* CO5Sm2 [Pbcn, orthorhombic], (100)-oriented surface: r²SCAN (remark: 4f levels left out) VBM depth below vacuum 7.3 eV
* AlCoO3 [R32, rhombohedral], (01-12)-oriented surface, NM calculation: r²SCAN VBM depth below vacuum 5.8 eV